Calculated properties

With DFT (r2SCAN), we obtain for HfZr3Al12 (Amm2) a ZrAl₃–HfAl₃ mixing energy (I4/mmm endmembers as reference) of 0.271 meV/atom.